Simulation summary

hexagonal Ti₅Sn₃ (P6₃/mcm, no. 193) | HSE12s | DOS near EF (about ±0.4 eV): 0.530 states/eV per atom
trigonal VHf₃TaS₁₀ (P3m1, no. 156) | DFT-r2SCAN | DOS near EF (about ±0.4 eV): 0.281 states/eV per atom | spin polarization near EF: 49.08 % | largest atomic spin magnetic moment: 1.287 μB
Sn8Si7C (P1), neutral Si vacancy (site 3 of 7), 32-atom cell | DFT-PBEsol | DOS near EF (about ±0.4 eV): 0.226 states/eV per atom
(100) monoclinic ordered In₀.₄Al₀.₆P surface (C2, no. 5), 8.9 Å thick | DFT-PBEsol | average nearest-neighbour interatomic distance: 2.414 Å | z_max − z_min of the slab's atomic positions: 7.851 Å | shortest interatomic distance: 2.278 Å
(001) orthorhombic cobalt monogermanide surface (Pnma, no. 62), 12.1 Å thick | DFT (LDA) | DOS near EF (about ±0.2 eV): 0.780 states/eV per atom
(111) cubic Zr₂Ir₆B surface (Fm-3m, no. 225), 9.3 Å thick | DFT-HSE06 | E_vac − EF: 5.36 eV
(001) orthorhombic YbPtGe surface (Pnma, no. 62), 7.4 Å thick | DFT-HSE06 | E_vac − EF: 3.06 eV
(100) orthorhombic GaAl₂As₃ surface (Pmn2₁, no. 31), 6.0 Å thick | HISS (remark: doubtful: it includes the strain energy of another functional's geometry) | specific surface energy: 0.91 J/m2